{"formula": "c-silicon", "case": "(Au_Si–Ge_Si) defect complex, charge +1, spin 1, about Cs symmetry, nucleus: Si with 4 Si at 2.35 to 2.36 Å, 5.95 Å from the atom with the most spin, mean of 2 alike", "xc": "PBEsol on HSE06 geometries", "remark": "the ground state is unsure; the isotropic part lacks core polarization", "²⁹Si isotropic hyperfine coupling constant [MHz]": -9.31, "²⁹Si anisotropic HFCC A_aniso (A∥ = A_iso + 2A_aniso) [MHz]": -2.25}
{"formula": "beta-silicon nitride", "case": "(Si_N–Si_N) defect complex, charge -1, spin 1/2, on the N site with 3 Si at a mean 1.73 Å and the N site with 3 Si at a mean 1.73 Å, about C1 symmetry, nucleus: Si with 4 N at 1.72 to 1.80 Å, 2.7 Å from the atom with the most spin", "xc": "DD-PBE0 on HSE06 geometries", "remark": "this charge is never the stable one; the isotropic part lacks core polarization", "²⁹Si isotropic hyperfine coupling constant [MHz]": 0.74, "²⁹Si anisotropic HFCC A_aniso (A∥ = A_iso + 2A_aniso) [MHz]": -11.0}